crystal, case, functional, remark, stable charge with the Fermi level at the VBM of amorphous InGaZn4O7 [e], stable charge with the Fermi level at the CBM of amorphous InGaZn4O7 [e]
N-decorated O vacancy near the interface of amorphous Al2O3 on amorphous InGaZn4O7, "in the amorphous InGaZn4O7, 2.2 Å away from interface 1", hybrid DFT (HSE06), one site in one model; shallow levels aren't counted; the passivant doesn't stay bonded at the defect; includes a wider rearrangement of the stack, 4, -1